Simulation summary

The etch step *HfCl + HCl(g) → *HfCl-Cl + H (on 1 O), where Cl is shared with Hf (HCl splitting its H-Cl bond; once the site has reacted with 1 HCl) on m-HfO2(001), clean surface (1.06 nm² slab cell) was studied in ωB97M-V//r2SCAN+rVV10 (remark: not checked against measurements; the surface is metastable, as it has a lower form), where its ΔE_ads before reaction (negative if bound) equals -0.30 eV and its ΔE_rxn (separated reactants → product) equals -1.16 eV.